Calculated properties

At the r²SCAN+rVV10 level, KPaSe2S (P4/mmm) shows a field gradient Vzz (Se) of -2.60 ×10²¹ V/m², a field gradient's asymmetry (Se) of 0.40, a field gradient Vzz (S) of -1.61 ×10²¹ V/m², a field gradient's asymmetry (S) of 0.00, a quadrupole coupling size (S) of 2.70 MHz and a highest NQR line (S) of 1.35 MHz.
At the DFT (r2SCAN) level, CuAu6Al intermetallic (Cmmm) shows a field gradient Vzz (Cu) of -1.68 ×10²¹ V/m², a field gradient's asymmetry (Cu) of 0.94, a quadrupole coupling size (Cu) of 8.93 MHz, a highest NQR line (Cu) of 5.08 MHz, a field gradient Vzz (Al) of 1.70 ×10²¹ V/m² and a field gradient's asymmetry (Al) of 0.07.
According to DFT (r2SCAN), α-Gd2NCl3 has a field gradient Vzz (Gd) of 17.3 ×10²¹ V/m², a field gradient's asymmetry (Gd) of 0.59, a quadrupole coupling size (Gd) of 530 MHz, a highest NQR line (Gd) of 280 MHz, a field gradient Vzz (N) of -0.83 ×10²¹ V/m² and a field gradient's asymmetry (N) of 0.36.
At the DFT (r2SCAN) level, Zn4OF6 (P42/nmc) shows a field gradient Vzz (Zn) of -9.14 ×10²¹ V/m², a field gradient's asymmetry (Zn) of 0.27, a quadrupole coupling size (Zn) of 27.0 MHz, a highest NQR line (Zn) of 7.98 MHz, a field gradient Vzz (O) of -1.08 ×10²¹ V/m² and a field gradient's asymmetry (O) of 0.00.
According to DFT (r2SCAN), La3NiPd intermetallic (P21/m) has a field gradient Vzz (Ni) of 5.87 ×10²¹ V/m², a field gradient's asymmetry (Ni) of 0.40, a quadrupole coupling size (Ni) of 23.0 MHz, a highest NQR line (Ni) of 11.8 MHz, a field gradient Vzz (Pd) of -7.67 ×10²¹ V/m² and a field gradient's asymmetry (Pd) of 0.04.
At the r²SCAN+U level, CsBa2Fe2F11 (I4/mmm) shows a field gradient Vzz (Cs) of -7.28 ×10²¹ V/m², a field gradient's asymmetry (Cs) of 0.00, a quadrupole coupling size (Cs) of 0.603 MHz, a highest NQR line (Cs) of 0.129 MHz, a field gradient Vzz (Ba) of -1.57 ×10²¹ V/m² and a field gradient's asymmetry (Ba) of 0.00.
At the r²SCAN+rVV10 level, palladium gallium bromide (PdGa2Br8) (C2/m) shows a field gradient Vzz (Ga) of 7.30 ×10²¹ V/m², a field gradient's asymmetry (Ga) of 0.81, a quadrupole coupling size (Ga) of 30.2 MHz and a highest NQR line (Ga) of 16.7 MHz.
According to DFT (r2SCAN), Ta5Ga2Sn intermetallic (Fmmm) has a field gradient Vzz (Sn) of 10.1 ×10²¹ V/m² and a field gradient's asymmetry (Sn) of 0.20.
According to r²SCAN+rVV10, Nb3SeBr4Cl3 (P3m1) has a field gradient Vzz (Cl) of -5.21 ×10²¹ V/m², a field gradient's asymmetry (Cl) of 0.22, a quadrupole coupling size (Cl) of 10.3 MHz and a highest NQR line (Cl) of 5.19 MHz.
At the DFT (r2SCAN) level, scandium iron antimonide (Sc6FeSb2) (P-62m) shows a field gradient Vzz (Fe) of 2.20 ×10²¹ V/m², a field gradient's asymmetry (Fe) of 0.00, a field gradient Vzz (Sb) of -0.28 ×10²¹ V/m², a field gradient's asymmetry (Sb) of 0.00, a quadrupole coupling size (Sb) of 3.70 MHz and a highest NQR line (Sb) of 1.11 MHz.
According to DFT (r2SCAN), Y3IrGa5 (P-62m) has a field gradient Vzz (Y) of -3.58 ×10²¹ V/m² and a field gradient's asymmetry (Y) of 0.80.
At the DFT (r2SCAN) level, SrTi2As2O (P4/mmm) shows a field gradient Vzz (Sr) of 0.53 ×10²¹ V/m², a field gradient's asymmetry (Sr) of 0.04, a quadrupole coupling size (Sr) of 3.93 MHz, a highest NQR line (Sr) of 0.655 MHz, a field gradient Vzz (Ti) of 7.48 ×10²¹ V/m² and a field gradient's asymmetry (Ti) of 0.07.
At the DFT (r2SCAN) level, magnesium titanium nitride (MgTi5N6) (C2/m) shows a field gradient Vzz (Mg) of -0.09 ×10²¹ V/m², a field gradient's asymmetry (Mg) of 0.36, a quadrupole coupling size (Mg) of 0.448 MHz and a highest NQR line (Mg) of 0.131 MHz.
According to DFT (r2SCAN), Y4Fe3Ga16 intermetallic (P4/mmm) has a field gradient Vzz (Y) of 1.92 ×10²¹ V/m² and a field gradient's asymmetry (Y) of 0.81.
At the DFT (r2SCAN) level, LaGeSi (I-4m2) shows a field gradient Vzz (Ge) of -10.7 ×10²¹ V/m², a field gradient's asymmetry (Ge) of 0.12, a quadrupole coupling size (Ge) of 50.7 MHz, a highest NQR line (Ge) of 8.43 MHz, a field gradient Vzz (Si) of -3.23 ×10²¹ V/m² and a field gradient's asymmetry (Si) of 0.39.
At the DFT (r2SCAN) level, BiSc3(BO3)4 (R32) shows a field gradient Vzz (Bi) of -12.5 ×10²¹ V/m², a field gradient's asymmetry (Bi) of 0.00, a quadrupole coupling size (Bi) of 128 MHz, a highest NQR line (Bi) of 21.3 MHz, a field gradient Vzz (Sc) of -1.80 ×10²¹ V/m² and a field gradient's asymmetry (Sc) of 0.04.
At the DFT (r2SCAN) level, titanium chromium zinc carbide (Ti4Cr2Zn3C3) (C2/c) shows a field gradient Vzz (Cr) of 0.86 ×10²¹ V/m², a field gradient's asymmetry (Cr) of 0.69, a quadrupole coupling size (Cr) of 3.10 MHz and a highest NQR line (Cr) of 1.67 MHz.
At the r²SCAN+rVV10 level, C20H40Cl2CoN8O6 (P-1) shows a field gradient Vzz (Co) of 13.6 ×10²¹ V/m², a field gradient's asymmetry (Co) of 0.46, a quadrupole coupling size (Co) of 138 MHz, a highest NQR line (Co) of 28.9 MHz, a field gradient Vzz (Cl) of 1.30 ×10²¹ V/m² and a field gradient's asymmetry (Cl) of 0.64.
At the DFT (r2SCAN) level, GdCuOTe (P4/nmm) shows a field gradient Vzz (Te) of 9.07 ×10²¹ V/m² and a field gradient's asymmetry (Te) of 0.00.
According to DFT (r2SCAN), scandium hafnium niobium carbide (ScHf2NbC4) (P2/m) has a field gradient Vzz (Sc) of -0.52 ×10²¹ V/m², a field gradient's asymmetry (Sc) of 0.68, a quadrupole coupling size (Sc) of 2.75 MHz, a highest NQR line (Sc) of 0.562 MHz, a field gradient Vzz (Nb) of -3.38 ×10²¹ V/m² and a field gradient's asymmetry (Nb) of 0.64.
According to DFT (r2SCAN), Mg3TiPt4 (Pmma) has a field gradient Vzz (Ti) of -1.15 ×10²¹ V/m², a field gradient's asymmetry (Ti) of 0.42, a quadrupole coupling size (Ti) of 6.85 MHz and a highest NQR line (Ti) of 1.44 MHz.
According to DFT (r2SCAN), HfZr2Ni3PdAs4 (Pm) has a field gradient Vzz (Hf) of -8.01 ×10²¹ V/m², a field gradient's asymmetry (Hf) of 0.15, a quadrupole coupling size (Hf) of 652 MHz and a highest NQR line (Hf) of 139 MHz.
At the r²SCAN+rVV10 level, barium aluminum arsenide (Ba3AlAs3) (Cmce) shows a field gradient Vzz (Al) of 0.47 ×10²¹ V/m², a field gradient's asymmetry (Al) of 0.76, a quadrupole coupling size (Al) of 1.68 MHz and a highest NQR line (Al) of 0.463 MHz.
According to r²SCAN+rVV10, BaScSe3 (C2/m) has a field gradient Vzz (Ba) of 11.4 ×10²¹ V/m², a field gradient's asymmetry (Ba) of 0.85, a quadrupole coupling size (Ba) of 64.9 MHz, a highest NQR line (Ba) of 36.1 MHz, a field gradient Vzz (Sc) of 2.79 ×10²¹ V/m² and a field gradient's asymmetry (Sc) of 0.46.